DFT results

* (Mg, W) co-doped monoclinic Hf0.5Zr0.5O2 (P21/c) with 6.25% Mg and 6.25% W on the cation sites, unstressed, disorder represented by a single Hf14Zr14Mg2W2O64 quasirandom cell: r²SCAN+rVV10 (remark: not checked against measurements) relative energy (polar Pca2_1 phase = 0) -32.9 meV per formula unit